At the rev-vdW-DF2//r2SCAN+rVV10 level, the reaction BuSH → C4H9S* + H* (by C-H scission; BuSH = butanethiol) on bare C54-TiSi2(001) (1.57 nm² cell) (remark: not checked against measurements; other bonds change too; the slab has a lower form) shows a ΔEr for forming the adsorbed products from the non-interacting reactants of -0.59 eV.
At the rev-vdW-DF2 level, the elementary step CHC* → C2* + H* on the Si-terminated (210) surface of TiSi (cell with b < c < a) (remark: not checked against measurements) shows a reaction energy with each species adsorbed separately of 0.46 eV.
According to rev-vdW-DF2, the reaction CHNH2* → CHNH* + H* on Ni(111) (remark: not checked against measurements) has a reaction energy with each species adsorbed separately of -0.38 eV.
According to RPBE//rev-vdW-DF2, the conversion of surface-bound N(CH3)2 and CH3OH into surface-bound HN(CH3)2 and CH3O on Mo(321) (remark: not checked against measurements) has a reaction energy with each species adsorbed separately of -0.60 eV.
At the r2SCAN+rVV10//rev-vdW-DF2 level, the reaction Mo((CH3)3CN)* → Mo* + (CH3)3CN* on Mo/Si-terminated tetragonal MoSi2(110) (remark: this method puts whole depositions too far uphill) shows a reaction energy with each species adsorbed separately of -0.20 eV.
According to rev-vdW-DF2 on r2SCAN+rVV10 geometries, the reaction Si-O + H2O → Si-OH + H-O of one molecule with one Si-O bond in OSG (SiCOH) with two methyl groups per three Si atoms (modeled as Si27C18O45H54) (single reaction site picked for a low TS: breaking bond 1.61 Å, first shell of attacked Si 4 O, first shell of leaving O 2 Si, angle at leaving atom 133°) (remark: the same calculation in r2SCAN+rVV10 missed its lab check on reaction energies; the glass is a bond-switching model) has an overall reaction energy from the free gas molecule and guest-free glass to the product (negative if downhill) of -0.08 eV.
According to HSE06-D3(BJ)//r2SCAN+rVV10, the reaction O-H* + SiH3(NSi2H6) → O-SiH3* + disilazane on methylated a-SiO2 representing SiOCH, with surface densities of 2.8 nm⁻² for Si-CH3 and 1.4 nm⁻² for OH (in-plane cell area 1.45 nm²) (remark: not checked against measurements; one patch of a glass that a learned potential made; the slab may have a lower form) has a ΔEr for forming the adsorbed products from the non-interacting reactants of -1.11 eV, a reaction energy between isolated reactants and isolated products of -0.60 eV and a product desorption energy of 0.51 eV.
At the RPBE//rev-vdW-DF2 level, the reaction IrH(PF3)3* → IrH(PF3)2* + PF3* on Ir(111) (remark: this method puts whole depositions too far uphill) shows a reaction energy with each species adsorbed separately of -0.84 eV.
According to RPBE//rev-vdW-DF2, the conversion of adsorbed Mo(NH3)F4 to adsorbed Mo(NH2)(HF)F3 on Mo/N-terminated β-Mo2N(001) (remark: this method puts whole depositions too far uphill) has a reaction energy with each species adsorbed separately of 0.84 eV.
According to r2SCAN+rVV10//rev-vdW-DF2, CCHCHCCHC(a) → CCHCHC(a) + CHC(a) on iodine-precovered rhodium (111) at 3.0 I nm⁻² (slab cell with a surface area of 1.01 nm²) (remark: not checked against measurements; the slab's lower magnetic state isn't used) has a reaction energy with each species adsorbed separately of -0.09 eV.
At the HSE06-D3(BJ)//r2SCAN+rVV10 level, the reaction [C2H3O2]* + HfCl4 → Cl* + [C2H3O2]HfCl3 at a full inhibitor layer of acetic acid (bound by AcOH + OH* → C2H3O2* + H2O; 3.4 per nm²) on a-WO3 with 4.1 OH/nm² (W native oxide model) (in-plane cell area 1.46 nm²) (remark: not checked against measurements; one patch of a glass that a learned potential made) shows a ΔEr for forming the adsorbed products from the non-interacting reactants of -0.94 eV and a reaction energy between isolated reactants and isolated products of -0.13 eV.
At the rev-vdW-DF2 level, SiHCH3* → CH3* + SiH* on Si-terminated CoSi2(111) (remark: not checked against measurements) shows a reaction energy with each species adsorbed separately of 0.08 eV.
According to rev-vdW-DF2, the reaction Cu(Cp)* + H* → Cu* + CpH* on Cu(111) (remark: this method puts whole depositions too far uphill) has a reaction energy with each species adsorbed separately of 0.57 eV.
According to rev-vdW-DF2, CHNH(ads) → CNH(ads) + H(ads) on Si-terminated PtSi(011) (axes b < a < c) (remark: not checked against measurements) has a reaction energy with each species adsorbed separately of 0.64 eV.
At the RPBE//rev-vdW-DF2 level, the reaction RuF* → Ru* + F* on Ru(0001) precovered with 5.9 N per nm² (1.02 nm² cell) (remark: this method puts whole depositions too far uphill) shows a reaction energy with each species adsorbed separately of 0.89 eV.
According to optB88-vdW//r2SCAN+rVV10, the reaction Hf(NEtMe)4 → C12H31HfN4* + H* (by C-H scission; Hf(NEtMe)4 = tetrakis(ethylmethylamido)hafnium) at a full inhibitor layer of acetylacetone (enol) (bound by Hacac → C5H7O2* + ½ H2; 2.7 per nm²), less one molecule per cell, on bare W(110) slab (in-plane cell area 1.48 nm²) (remark: not checked against measurements; other bonds change too) has a ΔEr for forming the adsorbed products from the non-interacting reactants of -1.40 eV.